Calculations on the reaction SiHCl(g) → SiHCl* (addition to dangling bonds; one Si atom bonds to the bare site) at a bare Si atom on 4H-SiC(0001), otherwise H-terminated (with an H-terminated Si neighbour, 0.98 nm² supercell) with r²SCAN+rVV10 yield a zero-point correction to the reaction energy (from the separated reactants to the product) of 0.08 eV.
Calculations on the etch step (*O)2Si(CH3)2 + HF(g) + NH3(g) → (*O)2SiF(CH3) + CH4(g) + NH3(g) (HF replacing CH3, with NH3 as the proton's relay) on amorphous SiO2 with 4.1 Si-CH3 per nm² (at the Si that starts bonded to O at 1.64, O at 1.65, C at 1.84 and C at 1.85 Å, whose 1.84 Å bond breaks, 1.45 nm² cell) with r²SCAN+rVV10 (remark: may include the release of crowding strain; one patch of a glass that a learned potential made; one site of one small amorphous model) yield a zero-point correction to the reaction energy (from the separated reactants to the separated products) of 0.00 eV.
With r²SCAN+rVV10, we obtain for the etch step *Ga + *OH + HBr(g) → *Ga-Br + H2O(g) (HBr turning OH into H2O) on GaAs(110), with one OH on each top Ga and one H on each top As (1.35 nm² surface cell) (remark: the surface is metastable, as it has a lower form) a zero-point correction to the reaction energy (from the separated reactants to the separated products) of 0.08 eV.
Calculations on the etch step HCl(g) → Cl (on 3 Ta) + H (on 3 Ta) (HCl breaking its H-Cl bond) on bare θ-TaN(0001), ending in Ta (0.89 nm² cell) with r²SCAN+rVV10 (remark: its electronic state is in doubt; the surface is metastable, as it has a lower form) yield a zero-point correction to the reaction energy (from the separated reactants to the product) of 0.05 eV.
With r²SCAN+rVV10, we obtain for the reaction Ti-O + H2 → Ti-H + H-O of one molecule with one Ti-O bond in amorphous TiO2 (at one 1.92 Å bond picked as typical, with the attacked Ti bonded to 6 O, and the leaving O to 3 Ti at angles of 102° and 160° to the bond) (remark: a learned potential made the glass; other bonds change too; reducing the cations instead may be far more favourable; the attacked bond doesn't fully break) a zero-point correction to the reaction energy (from the free gas and the empty glass) of 0.28 eV.
Calculations on the etch step (*Si)SiHCl2 → *SiCl + SiHCl(g) (SiHCl leaving) on Si(111), with one H on each top Si atom (1.15 nm² cell) with r²SCAN+rVV10 yield a zero-point correction to the reaction energy (to the separated products) of -0.11 eV.
With r²SCAN+rVV10, we obtain for the etch step (*Ge)2GeCl2 + H(g) → (*Ge)GeHCl2 + *Ge• (H• breaking the Ge-Ge back bond; once the site has reacted with 1 Cl2) on Si0.5Ge0.5(100)-(2×1), with one Cl on each dimer atom (at a site where one Ge atom starts bonded to Cl at 2.14, Cl at 2.25, Ge at 2.43, Ge at 2.53 Å, 1.22 nm² cell) (remark: includes the strain of a crowded layer; one random arrangement of the alloy) a zero-point correction to the reaction energy (from the separated reactants to the product) of 0.21 eV.
With r²SCAN+rVV10, we obtain for the reaction In(CH3)3(g) → In(CH3)2* + CH3* (dissociative adsorption; In(CH3)2 goes to the N atom and CH3 to the Al atom) at two bonded surface atoms (bare Al and bare N) on clean AlN(101̄0) surface (1.23 nm² surface cell) a zero-point correction to the reaction energy (from the separated reactants to the product) of 0.05 eV.